With GGA-PBE, we obtain for CaMn₂Pb₂ (100) [I4/mmm] (9.0 Å thick layer) (remark: not the ground state) a surface energy per unit area of 0.68 J m-2. Calculations on a (100) slab of PtAl₂ (platinum dialuminide) [I4/mcm] (6.1 Å thick layer) with MEAM (force field) yield a surface energy per unit area of 0.88 J m-2. Calculations on the (11-20) surface of MgZrO3 [R3c] (10.7 Å film) with GGA-PBEsol (remark: doubtful: it includes the strain energy of another functional's geometry) yield a surface energy per unit area of 1.67 J m-2. Calculations on CoNiAl₂ (110) [P4/mmm] (4.0 Å thick layer) with PET-OMat-S (machine-learned potential) yield a surface energy per unit area of 1.84 J m-2. With PET-OMat-S (machine-learned potential), we obtain for the (001) surface of ZnP2 [P41212] (4.6 Å film) a surface energy per unit area of 0.46 J m-2. With GGA-PBEsol, we obtain for the (11-20) surface of hcp Rh [P63/mmc] (9.5 Å film) (remark: doubtful: it includes the strain energy of another functional's geometry) a surface energy per unit area of 2.81 J m-2. With MACE-MPA-0 (machine-learned potential), we obtain for zinc-blende magnesium selenide (110) [F4̄3m] (8.4 Å thick layer) a surface energy per unit area of 0.45 J m-2. Calculations on Sc₂In₂AlN₅ (100) [C2/m] (18.3 Å thick layer) with GGA-PBEsol yield a surface energy per unit area of 2.64 J m-2.